DFT results

Task: estimate the vdW-DF-cx result for a neutral O vacancy in monoclinic NbOCl$_{2}$Br in No. 5 (cell size N$_{atoms}$ = 30).
Answer: net spin moment of the cell 2 μB and largest spin moment on one atom 0.646 μB

Q: What does r²SCAN give for Ag replacing Cu in orthorhombic CuSiO$_{3}$ in No. 51 (1 out of 8) (remark: not the ground state)?
A: The net spin moment of the cell is 6 μB and the largest spin moment on one atom is 0.720 μB.

Task: estimate the r²SCAN+rVV10 result for Ni replacing Zn in zincblende ZnS (1 out of 16).
Answer: net spin moment of the cell 2 μB and largest spin moment on one atom 1.339 μB

Q: What does r²SCAN give for Sb substituting for P (site 2 of 2) in Cu3P2O8 in R3 (1 in 4) (remark: not the ground state)?
A: The net spin moment of the cell is 6 μB and the largest spin moment on one atom is 0.698 μB.

Task: estimate the TASK result for I substituting for S (site 7 of 8) in TiSn3S8 in P3m1 (1 in 24) (remark: doubtful).
Answer: net spin moment of the cell 0.083 μB and largest spin moment on one atom 0.102 μB

Task: estimate the GGA-PBEsol result for neutral Np on the Na site (site 2 of 3) in monoclinic Na$_{5}$NpO$_{6}$ in No. 12 (cell size N$_{atoms}$ = 36).
Answer: net spin moment of the cell 6 μB

Task: estimate the DFT-LDA result for Bi replacing Cu in tetragonal CuBS$_{2}$ in No. 122 (1 out of 8) (remark: doubtful).
Answer: net spin moment of the cell 0.252 μB and largest spin moment on one atom 0.042 μB

Task: estimate the GGA-PBEsol result for Nb replacing Hf (site 2 of 3) in a sheet of Hf$_{3}$TiS$_{4}$Se$_{4}$ (1 out of 9) (remark: doubtful).
Answer: net spin moment of the cell 0.500 μB and largest spin moment on one atom 0.163 μB

Task: estimate the r²SCAN result for As replacing S (site 2 of 3) in hexagonal MgS in No. 186 (1 out of 24).
Answer: net spin moment of the cell 1 μB and largest spin moment on one atom 0.343 μB

Task: estimate the GGA-PBEsol result for a neutral H vacancy in rhombohedral CaZnPH in No. 166 (cell size N$_{atoms}$ = 32).
Answer: net spin moment of the cell 1 μB and largest spin moment on one atom 0.106 μB

Task: estimate the GGA-PBEsol result for Fe replacing Ru in rhombohedral NaSr$_{3}$RuO$_{6}$ in No. 167 (1 out of 4) (remark: not the ground state).
Answer: net spin moment of the cell 12 μB and largest spin moment on one atom 2.307 μB

Task: estimate the HLE17 result for a neutral Sc vacancy (site 1 of 2) in monoclinic Sc$_{2}$GaAlN$_{4}$ in No. 6 (cell size N$_{atoms}$ = 32).
Answer: net spin moment of the cell 3.002 μB and largest spin moment on one atom 0.654 μB

Task: estimate the GGA-PBEsol result for a neutral O vacancy (6-fold site) in cubic Ca$_{6}$PtO$_{8}$ in No. 225 (cell size N$_{atoms}$ = 30) (remark: doubtful: the moment doesn't fit the electron count, so bands are partly filled on this k-mesh).
Answer: net spin moment of the cell 0.536 μB and largest spin moment on one atom 0.044 μB

Q: What does DFT-LDA give for O replacing F (site 1 of 2) in monoclinic In$_{2}$ZrF$_{6}$ in No. 12 (1 out of 18)?
A: The net spin moment of the cell is 0.999 μB and the largest spin moment on one atom is 0.463 μB.

Q: What does TM give for the Bi_{Te} defect (site 7 of 8) in ordered HgS0.1Se0.1Te0.8 in P1 (1 out of 16) (remark: doubtful: the moment doesn't fit the electron count, so bands are partly filled on this k-mesh)?
A: The net spin moment of the cell is 0.556 μB and the largest spin moment on one atom is 0.115 μB.

Q: What does DFT-LDA give for Mo substituting for Zr in ZrSe3 in P21/m (1 in 12) (remark: doubtful: the moment doesn't fit the electron count, so bands are partly filled on this k-mesh)?
A: The net spin moment of the cell is 0.831 μB and the largest spin moment on one atom is 0.704 μB.

Task: estimate the BLYP result for neutral Y on the Zn site in tetragonal Y$_{2}$FeZnC in No. 123 (cell size N$_{atoms}$ = 30) (remark: doubtful).
Answer: net spin moment of the cell 0.001 μB

Q: What does r²SCAN+D3(BJ) give for La replacing Hf in trigonal HfZr$_{2}$S$_{4}$Se$_{2}$ in No. 156 (1 out of 4) (remark: doubtful)?
A: The net spin moment of the cell is 0.331 μB and the largest spin moment on one atom is 0.027 μB.

Task: estimate the vdW-DF-cx result for a neutral In-on-Sb antisite (site 1 of 6) in In3Ga4AsSb6 in Cm (42-atom cell) (remark: doubtful).
Answer: net spin moment of the cell 0.243 μB and largest spin moment on one atom 0.062 μB

Q: What does AM05 give for Al replacing Zn in cubic ZnO$_{2}$ in No. 205 (1 out of 16)?
A: The net spin moment of the cell is 0.999 μB and the largest spin moment on one atom is 0.056 μB.

Task: estimate the HSE result for Rb replacing Sr (6-fold site) in tetragonal Sr$_{3}$SiO$_{5}$ in No. 130 (1 out of 12) (remark: doubtful).
Answer: net spin moment of the cell 1 μB

Task: estimate the GGA-PBEsol result for a neutral K vacancy in monoclinic K$_{2}$Li$_{2}$PbO$_{4}$ in No. 12 (cell size N$_{atoms}$ = 27).
Answer: net spin moment of the cell 1 μB and largest spin moment on one atom 0.130 μB

Q: What does DFT-LDA give for a neutral H interstitial in CuAsO4 in I-4 (24-atom cell) (remark: doubtful: the run may have ended in a false, metastable or unconverged electronic or spin state)?
A: The net spin moment of the cell is 0.000 μB and the largest spin moment on one atom is 0.000 μB.

Q: What does r²SCAN give for a neutral In vacancy (next to 4 As) in trigonal In$_{2}$Al$_{4}$As$_{3}$Sb$_{3}$ in No. 156 (cell size N$_{atoms}$ = 48) (remark: doubtful: the moment doesn't fit the electron count, so bands are partly filled on this k-mesh)?
A: The net spin moment of the cell is 1.222 μB and the largest spin moment on one atom is 0.293 μB.

Task: estimate the TASK result for a neutral Li vacancy (site 2 of 3) in Li5HF4 in R-3m (40-atom cell).
Answer: net spin moment of the cell 1.001 μB and largest spin moment on one atom 0.138 μB

Task: estimate the r²SCAN result for Mn replacing Al (next to 1 C and 3 N) in rhombohedral Al$_{6}$C$_{3}$N$_{2}$ in No. 166 (1 out of 24).
Answer: net spin moment of the cell 4 μB and largest spin moment on one atom 3.742 μB

Task: estimate the HLE17 result for Pb substituting for Bi in LaBiAl2O6 in R32 (1 in 4).
Answer: net spin moment of the cell 1.004 μB and largest spin moment on one atom 0.184 μB

Q: What does r²SCAN+D3(BJ) give for a neutral Cu vacancy in rhombohedral Cu$_{2}$TeBr$_{6}$ in No. 148 (cell size N$_{atoms}$ = 36)?
A: The net spin moment of the cell is 1 μB and the largest spin moment on one atom is 0.204 μB.

Task: estimate the r²SCAN+D3(BJ)-ATM result for Ru replacing Zn in stannite Cu$_{2}$ZnSiTe$_{4}$ in No. 121 (1 out of 5).
Answer: net spin moment of the cell 2 μB and largest spin moment on one atom 1.353 μB

Q: What does HLE17 give for O replacing F in cubic KF in No. 221 (1 out of 16)?
A: The net spin moment of the cell is 1 μB and the largest spin moment on one atom is 0.785 μB.

Task: estimate the r²SCAN+D3(BJ) result for Mo replacing P in orthorhombic AgCu$_{2}$PS$_{4}$ in No. 31 (1 out of 4).
Answer: net spin moment of the cell 1 μB and largest spin moment on one atom 0.637 μB

Q: What does WC give for a neutral I vacancy (site 2 of 3) in rhombohedral Na$_{4}$AgI$_{5}$ in No. 166 (cell size N$_{atoms}$ = 30) (remark: doubtful: the moment doesn't fit the electron count, so bands are partly filled on this k-mesh)?
A: The net spin moment of the cell is 0.875 μB and the largest spin moment on one atom is 0.108 μB.